First-principles data

PtSnS2Se2 in P2/m was studied in r2SCAN+D3(BJ), where its direction-averaged hole mass m_h (harmonic mean) equals 0.535 m_e.
In substituting for Cd (site 1 of 4) in Cd4SeTe3 in R3m (6.25% In) was studied in r²SCAN, where its calculated largest eigenvalue gap in the neighborhood of the Fermi level equals 0.773 eV and its calculated HOMO-LUMO gap equals 0.000 eV.
Within HSE06@PBE, ordered Sn0.5Ge0.5N(010) in Ima2 (3.8-Å-thick slab) is found to have a VBM depth below vacuum of 5.4 eV.
Al5Cu2(010) in P-1 (17.0-Å-thick slab) was studied in GGA-PBE, where its electronic density of states near the Fermi level (within about 0.2 eV) equals 0.407 states/eV per atom.
ordered Ba1.5Sr0.5Bi in Immm was studied in GGA-PBE, where its E_form equals -0.8 eV/atom.
Within MS2, neutral P_In (site 6 of 6) in ordered InP0.5As0.5 in Pm (24-atom cell, chemical potentials of the pure elements) (remark: doubtful: it includes the strain energy of another functional's geometry) is found to have an E_form of 2.2 eV.
Neutral Va_Sb (site 1 of 2) in a sheet of GeSb2Te4 (28-atom supercell) was studied in DFT-LDA, where its calculated largest eigenvalue gap in the neighborhood of the Fermi level equals 0.459 eV and its calculated HOMO-LUMO gap equals 0.000 eV.
TaSi2(110) in I4/mmm (9.3-Å-thick slab) was studied in GGA-PBE, where its calculated bandgap equals 0.0 eV. Measurements on bulk TaSi2 (P6222) find a band gap of 0 eV (a metal, no gap).
AgCrTe2 in P-3m1 was studied in GGA-PBEsol, where its magnetization M equals 0.8 μB/atom.
Within r²SCAN, the (010) surface of Ti3CrCN3 in Cm (4.5 Å film) (remark: doubtful: it includes the strain energy of another functional's geometry) is found to have a surface energy of 3.2 J m-2.
Within GGA-PBEsol, RuPt in P4/mmm is found to have an electronic density of states near the Fermi level (within about 0.4 eV) of 1.311 states/eV per atom, a free-carrier plasma energy averaged over all directions of 8.871 eV, a basal-plane Drude plasma energy ħω_p of 8.627 eV, a c-axis unscreened plasma energy of 9.338 eV, a direction-averaged ρλ of 3.765 10⁻¹⁶ Ω m² and a basal-plane ρλ of 3.966 10⁻¹⁶ Ω m².
Within PET-OMat-S (machine-learned potential), neutral Va_Th (next to 4 Ge and 3 Si) in ordered ThSi0.5Ge0.5 in Pmc2_1 (32-atom cell, chemical potentials of the pure elements) is found to have an E_form of 2.9 eV.